First-principles data

With r²SCAN, we obtain for SrCuAgAs2 (No. 129) an imaginary part of the interband dielectric function at 0.5 eV of 39, an imaginary part of the interband dielectric function at 0.75 eV of 18, an imaginary part of the interband dielectric function at 1 eV of 9.5, an imaginary part of the interband dielectric function at 1.25 eV of 5.7, an imaginary part of the interband dielectric function at 1.5 eV of 4.2 and an imaginary part of the interband dielectric function at 2 eV of 3.1.